Computed values

1. AlSc (Pm-3m, #221), vacancy-mediated migration of Ru, on Al's site, paired with a vacancy of Al: r2SCAN Bader charge of Ru (at the transition state) -2.38 e, magnetic moment of Ru (at the transition state) 0 μB, relaxation volume (at the transition state) 2.4 Å³, shortest Ru-Sc distance (at the transition state) 2.78 Å, shortest Ru-Al distance (at the transition state) 3.17 Å
2. nickel disilicide (Fm-3m, #225), diffusion of interstitial Ru: r2SCAN Bader charge of Ru (in the lowest state) -1.36 e, magnetic moment of Ru (in the lowest state) 0 μB, relaxation volume (in the lowest state) 9.8 Å³, shortest Ru-Si distance (in the lowest state) 2.41 Å, shortest Ru-Ni distance (in the lowest state) 2.76 Å